compound; system; method; remark; shortest Cu-Si distance [Å]; shortest Cu-Ni distance [Å]; Bader charge of the Cu solute [e]; expansion normal to the boundary, relative to the clean one [Å]
Cu on the Ni site at the (101) twin boundary in MnP-type NiSi; 1.98 solute atoms per nm²; r2SCAN meta-GGA; a lower structure may exist; 2.31; 2.53; -0.03; 0.07